Calculated properties

- melt-quenched amorphous InGaZnO₄ (quench rate 270 K/ps), O atom (bonded to 1 In and 2 Ga at 1.83 to 2.17 Å), sample 7, generated by quenching, no defect introduced: LAK on r²SCAN geometries (remark: such values missed their lab check; a learned potential made the glass) C_Q(¹⁷O) 4.72 MHz
- non-crystalline In–Ga–Zn oxide with [In]:[Ga]:[Zn] = 3:1:1, O atom (bonded to 3 In; 3.69 Å from the defect) at an O vacancy (charge +2; the missing O was bonded to 4 In; nearest metals In at 2.4 Å, Ga at 2.4 Å, In at 2.6 Å, In at 2.7 Å and In at 2.7 Å): LAK on r²SCAN geometries (remark: such values missed their lab check; a learned potential made the glass; the structure isn't a minimum in HSE06) C_Q(¹⁷O) 5.25 MHz
- amorphous In-Ga-Zn oxide (In:Ga:Zn = 1:1:2), O atom (bonded to 4 Zn; 2.50 Å from the defect) at an O vacancy (charge +2; the missing O was bonded to 1 In and 3 Zn; nearest metals In at 2.1 Å, Zn at 2.3 Å, Zn at 2.5 Å, Zn at 2.8 Å and Ga at 3.4 Å): HSE06 on r²SCAN geometries (remark: such values missed their lab check; a learned potential made the glass) C_Q(¹⁷O) 1.90 MHz
- amorphous oxide of In and Ga in the atomic ratio 1:2, O atom (bonded to 3 In and 1 Ga; 3.90 Å from the defect) at interstitial H (charge +1; as a hydroxyl; nearest metals Ga at 2.3 Å, In at 2.5 Å, In at 2.5 Å, Ga at 2.7 Å and Ga at 2.9 Å): HSE06 on r²SCAN geometries (remark: such values missed their lab check; a learned potential made the glass) C_Q(¹⁷O) -3.26 MHz
- amorphous Ga2O3, O atom (bonded to 3 Ga at 1.85 to 2.13 Å), defect-free, quenched sample 3: r²SCAN with semicore states (remark: such values missed their lab check; a learned potential made the glass; the sign means little, as η is near 1) C_Q(¹⁷O) -3.34 MHz
- non-crystalline In–Ga–Zn oxide with [In]:[Ga]:[Zn] = 3:2:1, O atom (bonded to 1 In and 2 Ga; 2.52 Å from the defect) at an O vacancy (charge +2; the missing O was bonded to 2 In and 2 Ga; nearest metals In at 2.2 Å, Ga at 2.2 Å, Ga at 2.3 Å, In at 2.4 Å and In at 3.0 Å): LAK on r²SCAN geometries (remark: such values missed their lab check; a learned potential made the glass; includes a lasting rearrangement of the glass) C_Q(¹⁷O) 3.25 MHz
- non-crystalline In–Ga–Zn oxide with [In]:[Ga]:[Zn] = 10:1:1, O atom (bonded to 4 In at 2.17 to 2.28 Å), sample 1, generated by quenching, no defect introduced: HSE06 on r²SCAN geometries (remark: such values missed their lab check; a learned potential made the glass) C_Q(¹⁷O) -1.43 MHz
- amorphous oxide of In and Ga in the atomic ratio 1:1, O atom (neighbours Ga at 1.81 Å (which has 4 O), Ga at 1.83 Å (4 O), In at 2.19 Å (6 O); 1.63 Å from the defect) at an O vacancy (charge +2; the missing O was bonded to 1 In and 3 Ga; nearest metals In at 2.0 Å, Ga at 2.3 Å, Ga at 2.5 Å, Ga at 2.6 Å and Ga at 2.9 Å): LAK on r²SCAN geometries (remark: such values missed their lab check; a learned potential made the glass) C_Q(¹⁷O) 4.06 MHz, EFG asymmetry parameter η 0.73
- non-crystalline In–Ga–Zn oxide with [In]:[Ga]:[Zn] = 4:1:1, O atom (bonded to 2 Ga and 1 Zn at 1.85 to 1.99 Å), sample 1, generated by quenching, no defect introduced: LAK on r²SCAN geometries (remark: such values missed their lab check; a learned potential made the glass) C_Q(¹⁷O) 5.02 MHz
- amorphous oxide of In and Zn in the atomic ratio 1:2, O atom (bonded to 2 In and 2 Zn at 1.99 to 2.24 Å), sample 1, generated by quenching, no defect introduced: r²SCAN with semicore states (remark: such values missed their lab check; a learned potential made the glass) C_Q(¹⁷O) -2.81 MHz
- amorphous In-Ga oxide (In:Ga = 3:1), O atom (bonded to 3 In and 1 Ga; 2.72 Å from the defect) at an O vacancy holding two H (charge 0; as two H on metals; the missing O was bonded to 1 In and 2 Ga; nearest metals Ga at 1.9 Å, Ga at 2.0 Å, In at 2.3 Å, In at 3.2 Å and Ga at 3.2 Å): DFT-r2SCAN (remark: such values missed their lab check; a learned potential made the glass) C_Q(¹⁷O) -2.91 MHz, EFG asymmetry parameter η 0.44
- non-crystalline In–Ga–Zn oxide with [In]:[Ga]:[Zn] = 5:1:6, O atom (bonded to 2 In and 1 Zn; 2.91 Å from the defect) at interstitial H (charge -1; as a hydroxyl; nearest metals Zn at 2.3 Å, Zn at 2.4 Å, In at 2.7 Å, In at 2.7 Å and In at 3.1 Å): DFT-r2SCAN (remark: such values missed their lab check; a learned potential made the glass; metals trap two of the electrons, and in HSE06 such forms are almost never as stable as charge +1; includes a lasting rearrangement of the glass) C_Q(¹⁷O) -5.10 MHz, EFG asymmetry parameter η 0.81
- non-crystalline In–Ga–Zn oxide with [In]:[Ga]:[Zn] = 2:1:2, O atom (bonded to 1 In and 3 Zn; 2.78 Å from the defect) at interstitial H (charge -1; as a hydroxyl; nearest metals In at 2.6 Å, In at 2.6 Å, Zn at 2.7 Å, Zn at 2.8 Å and Zn at 3.0 Å): DFT-r2SCAN (remark: such values missed their lab check; a learned potential made the glass; it may ionize in a larger cell; metals trap two of the electrons, and in HSE06 such forms are almost never as stable as charge +1; includes a lasting rearrangement of the glass) C_Q(¹⁷O) 1.64 MHz, EFG asymmetry parameter η 0.59
- amorphous In-Zn oxide (In:Zn = 1:3), O atom (bonded to 2 In and 2 Zn at 1.94 to 2.15 Å), defect-free, quenched sample 4: HSE06 on r²SCAN geometries (remark: such values missed their lab check; a learned potential made the glass; the sign means little, as η is near 1) C_Q(¹⁷O) 2.07 MHz
- non-crystalline In–Ga–Zn oxide with [In]:[Ga]:[Zn] = 4:2:3, O atom (bonded to 3 In at 2.08 to 2.09 Å), sample 5, generated by quenching, no defect introduced: HSE06 on r²SCAN geometries (remark: such values missed their lab check; a learned potential made the glass) C_Q(¹⁷O) 5.21 MHz
- non-crystalline In–Ga–Zn oxide with [In]:[Ga]:[Zn] = 2:1:1, O atom (bonded to 2 In, 1 Ga and 1 Zn; 2.91 Å from the defect) at interstitial H (charge -1; as H on metal; nearest metals Zn at 1.7 Å, Zn at 1.8 Å, In at 2.1 Å, In at 3.1 Å and In at 3.3 Å): DFT-r2SCAN (remark: such values missed their lab check; a learned potential made the glass; usually not the lowest form at this charge) C_Q(¹⁷O) 2.31 MHz, EFG asymmetry parameter η 0.56
- non-crystalline In–Ga–Zn oxide with [In]:[Ga]:[Zn] = 1:4:1, O atom (bonded to 2 Ga and 1 Zn; 3.78 Å from the defect) at an O vacancy (charge +2; the missing O was bonded to 1 In and 2 Ga; nearest metals Ga at 2.1 Å, Ga at 2.3 Å, Ga at 2.5 Å, In at 2.9 Å and Ga at 2.9 Å): LAK on r²SCAN geometries (remark: such values missed their lab check; a learned potential made the glass) C_Q(¹⁷O) -5.36 MHz
- non-crystalline In–Ga–Zn oxide with [In]:[Ga]:[Zn] = 5:1:3, O atom (bonded to 3 In and 1 Zn; 2.81 Å from the defect) at interstitial H (charge -1; as a hydroxyl; nearest metals Ga at 2.4 Å, Ga at 2.5 Å, In at 2.6 Å, Zn at 3.0 Å and In at 3.1 Å): DFT-r2SCAN (remark: such values missed their lab check; a learned potential made the glass; it may ionize in a larger cell; metals trap two of the electrons, and in HSE06 such forms are almost never as stable as charge +1; includes a lasting rearrangement of the glass) C_Q(¹⁷O) 2.52 MHz, EFG asymmetry parameter η 0.69
- amorphous In-Zn oxide (In:Zn = 1:5), O atom (bonded to 1 In and 3 Zn; 3.20 Å from the defect) at an O vacancy holding one H (charge +1; as H on metal; the missing O was bonded to 4 Zn; nearest metals Zn at 1.9 Å, Zn at 2.0 Å, Zn at 2.0 Å, Zn at 2.8 Å and Zn at 3.1 Å): HSE06 on r²SCAN geometries (remark: such values missed their lab check; a learned potential made the glass) C_Q(¹⁷O) 6.45 MHz
- non-crystalline In–Ga–Zn oxide with [In]:[Ga]:[Zn] = 3:1:2, O atom (bonded to 3 In at 2.11 to 2.15 Å), sample 5, generated by quenching, no defect introduced: LAK on r²SCAN geometries (remark: such values missed their lab check; a learned potential made the glass) C_Q(¹⁷O) 4.43 MHz
- non-crystalline In–Ga–Zn oxide with [In]:[Ga]:[Zn] = 1:3:2, O atom (of a hydroxyl; neighbours Zn at 2.03 Å (which has 5 O), In at 2.11 Å (6 O), Zn at 2.23 Å (6 O); H at 0.967 Å; 0.97 Å from the defect) at interstitial H (charge +1; as a hydroxyl; nearest metals Zn at 2.4 Å, In at 2.4 Å, Zn at 2.5 Å, Zn at 2.7 Å and Zn at 2.7 Å): HSE06 on r²SCAN geometries (remark: such values missed their lab check; a learned potential made the glass) C_Q(¹⁷O) -6.62 MHz, EFG asymmetry parameter η 0.77
- non-crystalline In–Ga–Zn oxide with [In]:[Ga]:[Zn] = 1:1:4, O atom (bonded to 1 In and 3 Zn; 3.76 Å from the defect) at an O vacancy holding two H (charge +2; as one H on metal and a hydroxyl; the missing O was bonded to 1 Ga and 2 Zn; nearest metals Ga at 1.8 Å, Zn at 1.9 Å, Zn at 2.9 Å, Ga at 3.3 Å and Zn at 3.4 Å): DFT-r2SCAN (remark: such values missed their lab check; a learned potential made the glass) C_Q(¹⁷O) 1.67 MHz, EFG asymmetry parameter η 0.39
- amorphous Ga-Zn oxide (Ga:Zn = 1:1), O atom (bonded to 2 Ga and 1 Zn; 2.69 Å from the defect) at an O vacancy holding one H (charge -1; as H on metal; the missing O was bonded to 3 Ga; nearest metals Ga at 1.8 Å, Ga at 1.9 Å, Ga at 2.3 Å, Zn at 3.1 Å and Zn at 3.2 Å): LAK on r²SCAN geometries (remark: such values missed their lab check; a learned potential made the glass; metals trap two of the electrons, and in HSE06 such forms are almost never as stable as charge +1) C_Q(¹⁷O) 3.22 MHz
- amorphous oxide of In and Zn in the atomic ratio 1:1, O atom (bonded to 2 In and 2 Zn; 3.24 Å from the defect) at interstitial H (charge +1; as a hydroxyl; nearest metals Zn at 2.3 Å, Zn at 2.5 Å, In at 2.7 Å, Zn at 2.7 Å and In at 2.9 Å): LAK on r²SCAN geometries (remark: such values missed their lab check; a learned potential made the glass; includes a lasting rearrangement of the glass; the sign means little, as η is near 1) C_Q(¹⁷O) 1.31 MHz